Simulation summary

compound & symmetry & case & expt. & functional & remark & result \\
\hline
Lu$_{2}$SbBi & R$\bar{3}$m, No. 166 & - & - & PET-OMat-S (machine-learned potential) & - & lowest Γ-point phonon frequency excluding acoustic modes (imaginary reported as negative) 75.77 cm^-1 \\
Hf$_{2}$ZrNbO$_{8}$ & C222, No. 21 & - & - & MACE-MPA-0 (machine-learned potential) & - & lowest Γ-point phonon frequency excluding acoustic modes (imaginary reported as negative) 83.16 cm^-1 \\
NaCsTe & P4/nmm, No. 129 & - & - & PET-OMAD-S (machine-learned potential) & - & lowest Γ-point phonon frequency excluding acoustic modes (imaginary reported as negative) -71.22 cm^-1 \\
V$_{3}$AlC$_{2}$ & P6$_{3}$/mmc, No. 194 & - & - & MACE-MPA-0 (machine-learned potential) & - & lowest Γ-point phonon frequency excluding acoustic modes (imaginary reported as negative) 80.14 cm^-1 \\
SrCl$_{2}$ & Pnnm, No. 58 & at the lattice parameters of CaCl$_{2}$ & - & PET-OMAD-S (machine-learned potential) & - & lowest Γ-point phonon frequency excluding acoustic modes (imaginary reported as negative) -36.93 cm^-1 \\
InGaS$_{2}$ & - & two-dimensional crystal, +0.5% in-plane biaxial strain & - & r2SCAN & - & lowest Γ-point phonon frequency excluding acoustic modes (imaginary reported as negative) 56.48 cm^-1 \\
h-MgO & - & at 4 gigapascals & - & LDA & - & lowest Γ-point phonon frequency excluding acoustic modes (imaginary reported as negative) 297.3 cm^-1 \\
MgCdZn2O4 & Amm2 & - & - & vdW-DF-cx & - & lowest Γ-point phonon frequency excluding acoustic modes (imaginary reported as negative) 37.14 cm^-1 \\
Ga$_{2}$AlB$_{2}$N$_{5}$ & Imm2, No. 44 & (001) plane strained biaxially by -3.6%, remaining dimensions unchanged & - & rVV10 & - & lowest Γ-point phonon frequency excluding acoustic modes (imaginary reported as negative) 142.8 cm^-1 \\
Bi$_{3}$Sb$_{5}$ & R3m, No. 160 & - & - & MACE-MPA-0+D3(BJ) (machine-learned potential) & - & lowest Γ-point phonon frequency excluding acoustic modes (imaginary reported as negative) 29.06 cm^-1 \\
CrB & Cmcm, No. 63 & uniaxially strained by -1% along [010] & - & PET-OMat-S (machine-learned potential) & - & lowest Γ-point phonon frequency excluding acoustic modes (imaginary reported as negative) 280.6 cm^-1 \\
MnFe3 & Cmmm & - & - & MEAM (force field) & - & lowest Γ-point phonon frequency excluding acoustic modes (imaginary reported as negative) 88.06 cm^-1 \\
ScInN$_{2}$ & R$\bar{3}$m, No. 166 & at 4 gigapascals & - & r2SCAN & - & lowest Γ-point phonon frequency excluding acoustic modes (imaginary reported as negative) 145.9 cm^-1; average high-frequency dielectric constant 8.021; static refractive index n(0) averaged over directions 2.832; birefringence (n$_{e}$ − n$_{o}$) -0.077 \\
SiGe & R$\bar{3}$m, No. 166 & -1% biaxial strain parallel to (0001) & - & Tersoff (force field) & - & lowest Γ-point phonon frequency excluding acoustic modes (imaginary reported as negative) 145.2 cm^-1 \\
ZrGeO$_{4}$ & P$\bar{4}$m2, No. 115 & - & - & MACE-MPA-0+D3(BJ) (machine-learned potential) & - & lowest Γ-point phonon frequency excluding acoustic modes (imaginary reported as negative) -88.90 cm^-1 \\
SnSi$_{3}$CGe$_{3}$ & R3m, No. 160 & - & - & PET-OMat-S (machine-learned potential) & - & lowest Γ-point phonon frequency excluding acoustic modes (imaginary reported as negative) 76.98 cm^-1 \\
Ga$_{4}$Al$_{2}$N$_{5}$Sb & Pm, No. 6 & - & - & PBEsol & - & lowest Γ-point phonon frequency excluding acoustic modes (imaginary reported as negative) 72.74 cm^-1 \\
RuAl$_{2}$ & I4/mmm, No. 139 & at 15 gigapascals & - & PBE & - & lowest Γ-point phonon frequency excluding acoustic modes (imaginary reported as negative) 289.6 cm^-1 \\
Cs$_{2}$NaNiF$_{6}$ & Fm$\bar{3}$m, No. 225 & - & - & PBEsol & - & lowest Γ-point phonon frequency excluding acoustic modes (imaginary reported as negative) -212.3 cm^-1 \\
tetragonal BaTiO$_{3}$ & P4mm, No. 99 & - & size of the birefringence = 0.064 (single crystal, at 600 nm) & LDA & doubtful & lowest Γ-point phonon frequency excluding acoustic modes (imaginary reported as negative) -73.68 cm^-1; birefringence (n$_{e}$ − n$_{o}$) -0.084 \\
EuCa & P4/mmm, No. 123 & - & - & SevenNet-0 (machine-learned potential) & not the ground state & lowest Γ-point phonon frequency excluding acoustic modes (imaginary reported as negative) 76.06 cm^-1 \\
BaPbO$_{3}$ & Imma, No. 74 & [100] axis strained by +1%, remaining dimensions unchanged & - & PET-OMAD-S (machine-learned potential) & - & lowest Γ-point phonon frequency excluding acoustic modes (imaginary reported as negative) 60.00 cm^-1 \\
CuAu-type InGaAs$_{2}$ & - & (001) plane strained biaxially by +1.6%, remaining dimensions unchanged & - & CHGNet 0.3.0 (machine-learned potential) & - & lowest Γ-point phonon frequency excluding acoustic modes (imaginary reported as negative) 58.72 cm^-1 \\
Y$_{2}$MnAlO$_{6}$ & P4/mmm, No. 123 & - & - & PET-OMat-S (machine-learned potential) & - & lowest Γ-point phonon frequency excluding acoustic modes (imaginary reported as negative) -142.1 cm^-1 \\
NaSrHg$_{2}$ & Fm$\bar{3}$m, No. 225 & - & - & PBEsol & - & lowest Γ-point phonon frequency excluding acoustic modes (imaginary reported as negative) 45.03 cm^-1 \\
InGaAl2Sb4 & P-4m2 & - & - & r2SCAN & - & lowest Γ-point phonon frequency excluding acoustic modes (imaginary reported as negative) 44.63 cm^-1 \\
Ti$_{2}$MoVSi$_{4}$ & Pmmm, No. 47 & - & - & PET-OMAD-S (machine-learned potential) & - & lowest Γ-point phonon frequency excluding acoustic modes (imaginary reported as negative) -90.78 cm^-1 \\
Ba$_{8}$P$_{4}$OH$_{2}$ & I4/mmm, No. 139 & - & - & PBEsol & - & lowest Γ-point phonon frequency excluding acoustic modes (imaginary reported as negative) -169.0 cm^-1 \\
Ba$_{2}$HgZnO$_{4}$ & P4/mmm, No. 123 & +1% biaxial strain parallel to (001) & - & MACE-MPA-0 (machine-learned potential) & - & lowest Γ-point phonon frequency excluding acoustic modes (imaginary reported as negative) 42.10 cm^-1 \\
Mg$_{2}$STe & R3m, No. 160 & - & - & PBEsol & - & lowest Γ-point phonon frequency excluding acoustic modes (imaginary reported as negative) 57.79 cm^-1 \\
HgSiNP & P3m1, No. 156 & - & - & PET-OMat-S (machine-learned potential) & - & lowest Γ-point phonon frequency excluding acoustic modes (imaginary reported as negative) 64.14 cm^-1 \\
Ag$_{2}$Hg & P6/mmm, No. 191 & - & - & PBE & - & lowest Γ-point phonon frequency excluding acoustic modes (imaginary reported as negative) -46.76 cm^-1 \\